orthorhombic antimony triselenide, interstitial As (As_i) by DD-RSH-CAM → distance from the As atom to its nearest neighbour, Se (charge +3) 2.33 Å, distance from the As atom to its nearest neighbour, Se (charge +1) 2.38 Å, distance from the As atom to its nearest neighbour, Se (charge -1) 2.32 Å, distance from the As atom to its nearest neighbour, Se (charge -3) 2.47 Å